r²SCAN, harmonic predicts that AsNiSc (F$\bar{4}$3m, #216) has a softest optical mode frequency at the Γ point (r2SCAN, negative for an unstable mode) of 210 1/cm, a frequency of the top phonon branch at Γ at the r2SCAN level, ignoring LO-TO splitting of 267 1/cm, a lowest cell-doubling phonon frequency (r2SCAN, negative if imaginary) of 126 1/cm, a largest imaginary phonon frequency (r2SCAN, given as negative, 0 if none) of 0 1/cm, a highest frequency in the r²SCAN phonon dispersion of 295 1/cm and a r²SCAN mean phonon frequency of 201 1/cm.